Simulation summary

compound, system, theory, remark, result
"(OH + H)/Ge(100)-(2×1) (one pair per dimer, all OH on one side of the row)", "C atom (in C6H18N3Ti; bonded to 3 H and N; one of 6 alike) of the adsorbed product of the step O-H* + Ti(NMe2)4 → O-Ti(NMe2)3* + HNMe2, coverage 0.78 per nm²", PBEsol ΔSCF on r2SCAN+rVV10 geometries, not checked against measurements; the product may have lower forms, "C 1s binding energy shift with respect to C bonded to 3 H and N in gaseous tetrakis(dimethylamido)titanium, average of 8 such atoms -1.00 eV"
adsorbate-free W(110), "C atom (in C6H14N; bonded to 3 H and C; one of 4 alike) of the adsorbed product of the step SiH3(NiPr2) → SiH3* + NiPr2*, coverage 0.88 per nm²", PBEsol ΔSCF on r2SCAN+rVV10 geometries, not checked against measurements; the product may have lower forms, "EB(C 1s) + Φ(adsorbate-free surface) − EB(C 1s, C bonded to 3 H and C in SiH3(NiPr2) gas) -0.92 eV"
bare TiN(100), "C atom (in C4H10AlO; bonded to H, O and 2 C) of the adsorbed product of the step AlMe2(OiPr) → AlMe(OiPr)* + Me*, coverage 0.86 per nm²", r2SCAN ΔSCF on r2SCAN+rVV10 geometries, not checked against measurements; the program warned about the relaxation's electronic state; the product may have lower forms; the hole is probably overscreened in this small cell, "core-level C 1s binding-energy shift (relative to C bonded to H, O and 2 C in gaseous AlMe2(OiPr), after adding the adsorbate-free surface's work function) -1.59 eV; final-state (screening) part of the C 1s shift (relative to C bonded to H, O and 2 C in gaseous AlMe2(OiPr), after adding the adsorbate-free surface's work function) -1.87 eV"
adsorbate-free Mo(110), "C atom (bonded to N and 3 C) of intact adsorbed tBuNH2, coverage 0.89 per nm²", RPBE ΔSCF on r2SCAN+rVV10 geometries, not checked against measurements, "core-level C 1s binding-energy shift (relative to C bonded to N and 3 C in gaseous tBuNH2, after adding the adsorbate-free surface's work function) -0.34 eV"